Simulation summary

Calculations on tetragonal N₂Rb (No. 139) (+1.5% biaxial strain in the (100) plane, other dimensions held) with GGA-PBEsol (remark: without LO-TO splitting) yield a highest-frequency Γ mode without LO–TO splitting of 1956 1/cm.
With GGA-PBE, we obtain for tetragonal BiInO₂Te (No. 107) a density of electronic states g(E) within roughly 0.2 eV on either side of the Fermi level of 0.181 states/eV per atom.
Calculations on orthorhombic In₄PSb₃ (No. 25) with GGA-PBE yield a Debye temperature from elastic constants of 205.8 K.
Calculations on O₂Ti(B) (+2.4% uniaxial strain along [010]) with GFN1-xTB (tight binding) (remark: doubtful) yield an electron effective mass m* of 2.61 m_e. Experimentally, unstrained TiO2 (anatase, I41/amd) has an electron mass of 1 m_e (approximate).
Calculations on Sr3SSe2 (P-6m2) with PET-OMat-S+D3(BJ) (machine-learned potential) (remark: without LO-TO splitting) yield a highest-frequency Γ mode without LO–TO splitting of 266 1/cm.
With r²SCAN, we obtain for rhombohedral AsFHg₂ (No. 166) (at 10 GPa) a density of electronic states g(E) within roughly 0.2 eV on either side of the Fermi level of 0.218 states/eV per atom and an average band velocity magnitude at EF of 7.233 10⁵ m/s.
With DFT-LDA, we obtain for tetragonal O₅V₂ (No. 139) (remark: doubtful: it includes the strain energy of another functional's geometry) a ΔEf of -2.37 eV/atom. Experiment gives O5V2 (Pmmn) a formation enthalpy of -373 kcal/mol (298 K).
With GGA-PBEsol, we obtain for tetragonal La₂Li₂Se₁₀Ti₃ (No. 139) (at 4 GPa) a lattice parameter a of 4.944 angstrom, a cell parameter along the c axis of 28.34 angstrom, a ρ of 5.875 g/cc and an average nearest-neighbor distance of 2.512 angstrom.
Calculations on Mn4CrGaO7 (P63/mmc) with PBE+U yield an average volume per atom of 12.7 Å³ per atom.
With GGA-PBEsol, we obtain for β-Ti (remark: doubtful: the cell is unstable against strain in DFT) a c11 of 100.8 GPa, a c12 of 119.5 GPa and a c44 of 39.19 GPa.
Calculations on hexagonal Mn₅Si₃ (No. 193) with r²SCAN yield a density of electronic states g(E) within roughly 0.4 eV on either side of the Fermi level of 0.936 states/eV per atom.
Calculations on orthorhombic AuRbSe (No. 63) (+4.5% shear strain between [001] and [010]) with GGA-PBE yield an E(ε) − E(0) of 1.658 meV atom⁻¹ and a shear stress of 0.329 GPa.
With LAK, we obtain for orthorhombic Si₂TiV (No. 65) a N(EF) of 0.582 states/eV per atom and an average band velocity magnitude at EF of 3.880 10⁵ m/s.
With revPBE+D3(BJ), we obtain for stannite Cu2HgSiTe4 (I-42m) (remark: doubtful: it includes the strain energy of another functional's geometry) a ΔEf of 0.02 eV/atom.
With PET-OMat-S (machine-learned potential), we obtain for rhombohedral CdPbTe₂ (No. 166) (-0.75% biaxial strain in the (0001) plane) an E(ε) − E(0) of 0.623 meV atom⁻¹ and a half-trace of the in-plane stress tensor (compression negative) of -0.413 GPa.
Calculations on tetragonal AlAs₂Ga₂P (No. 119) (+1.5% uniaxial strain along [100]) with PET-OMAD-S+D3(BJ) (machine-learned potential) yield an average volume per atom of 21.4 Å³ per atom.
With r²SCAN, we obtain for an isolated sheet of MoSe₈Ta₃ a density of electronic states g(E) within roughly 0.2 eV on either side of the Fermi level of 0.216 states/eV per atom.
With PET-MAD-S 1.6 (machine-learned potential), we obtain for tetragonal K₂S₆WZr (No. 123) a c44 of 28.20 GPa.
With Tersoff (force field), we obtain for wurtzite OZn (+1.5% biaxial strain in the (0001) plane) an E(ε) − E(0) of 3.652 meV atom⁻¹ and a half-trace of the in-plane stress tensor (compression negative) of 3.316 GPa.
With r²SCAN, we obtain for orthorhombic B₂Mn₂TiV (No. 42) a density of electronic states g(E) within roughly 0.2 eV on either side of the Fermi level of 0.607 states/eV per atom, a spin polarization P close to the Fermi level of 0.19 % and a maximum atom-resolved spin moment of 1.927 μB.
With PBE+D3(BJ), we obtain for tetragonal CuO₂Sn (No. 99) (+1.5% uniaxial strain along [100]) an average volume per atom of 15.0 Å³ per atom.
With DFT-LDA, we obtain for fluorite-type GeO₂ an energy difference ΔE vs. the rutile-type polymorph of 665.9 meV atom⁻¹.
With GGA-PBE, we obtain for orthorhombic Mg₃O₄Zn (No. 65) (remark: without LO-TO splitting) a highest-frequency Γ mode without LO–TO splitting of 546 1/cm.
Calculations on tetragonal Bi₂Nb₂O₉Pb (No. 139) with PBE+D3(BJ) yield a calculated Eg^dir of 2.201 eV.